{"compound": "Zn substituting for Ir at the Σ3 (111)[1-10] symmetric tilt grain boundary in IrAl with the CsCl structure", "system": "substituted for the most compressed Ir atom, one solute atom per 0.62 nm² of grain boundary", "method": "r²SCAN", "remark": "not checked against measurements", "segregation energy from a substitutional site in bulk IrAl (negative if bound) [eV]": -0.31}